Computed values

According to r2SCAN+rVV10, rubidium dysprosium silver telluride (RbDy2Ag3Te5) (Cmcm) has a DOS effective mass md* of the conduction band of 0.67 m0, an effective density of states in the conduction band at room temperature of 1.4e+19 cm^-3, a ΔE to next CB of 0.00 eV, an effective mass (holes) of 0.37 m0, an effective hole mass for density of states calculations of 0.50 m0 and an effective DOS Nv (T = 300 K) of 8.8e+18 cm^-3.
According to r2SCAN+rVV10, AuV2Te6 (C2/m) has a ⟨q_Bader⟩(Au) of -0.24 e, a ⟨q_Bader⟩(V) of 1.12 e and a ⟨q_Bader⟩(Te) of -0.33 e.
At the r2SCAN level, cobalt arsenide (CoAs2) (Pbca) shows a DOS effective mass md* of the conduction band of 2.7 m0, an effective density of states in the conduction band at room temperature of 1.1e+20 cm^-3, a ΔE to next CB of 0.00 eV, an effective mass (holes) of 0.84 m0, an effective hole mass for density of states calculations of 1.4 m0 and an effective DOS Nv (T = 300 K) of 4.2e+19 cm^-3.
At the r2SCAN+U level, KCu2H3Se2O10 (C2/m) shows a Vzz at the K nucleus of -0.90 ×10²¹ V/m², a ηQ(K) of 0.33, a magnitude of CQ(K) of 1.31 MHz, a frequency of the uppermost K NQR line of 0.667 MHz, a Vzz at the Cu nucleus of -20.5 ×10²¹ V/m² and a ηQ(Cu) of 0.20.
At the r2SCAN level, intermetallic YRh4Zn8 (I4/mmm) shows an interband contribution to ε2 at 3 eV of 11 and an interband contribution to ε2 at 5 eV of 6.4.
According to r2SCAN, SrB2O4 (Cccm) has a Vzz at the Sr nucleus of 12.4 ×10²¹ V/m², a ηQ(Sr) of 0.02, a magnitude of CQ(Sr) of 91.1 MHz, a frequency of the uppermost Sr NQR line of 15.2 MHz, a Vzz at the B nucleus of -0.22 ×10²¹ V/m² and a ηQ(B) of 0.48.
At the r2SCAN level, radium rhodium oxide (Ra3RhO6) (C2/m) shows an enthalpy of formation of -1.98 eV/atom.
At the r2SCAN level, intermetallic CaAuAl3 (I4mm) shows a ⟨q_Bader⟩(Ca) of 1.41 e, a ⟨q_Bader⟩(Au) of -2.91 e and a ⟨q_Bader⟩(Al) of 0.50 e.